Simulation summary

## monolayer WSSe (Se side down) supported on Ti (10-11)
r²SCAN+rVV10 results
ideal work of separation (unrelaxed): 1.69 J/m²
equilibrium interlayer distance deq: 2.15 Å
work function Φ of the contact: 4.04 eV
vacuum-level shift ΔE_vac upon sheet adsorption: 0.777 eV

## monolayer WSSe (S side down) on NiSi2(111)
r²SCAN+rVV10 results
ideal work of separation (unrelaxed): 0.360 J/m²
equilibrium interlayer distance deq: 3.13 Å
work function Φ of the contact: 4.55 eV
vacuum-level shift ΔE_vac upon sheet adsorption: -0.732 eV